Computed values

[r²SCAN] Pb8Cd2TeS3Se6 [Pm] (remark: doubtful: it includes the strain energy of another functional's geometry): energy of mixing from Pb4CdS2Se3 and Pb4CdTe2Se3 in the R3m structure = 10.00 meV/atom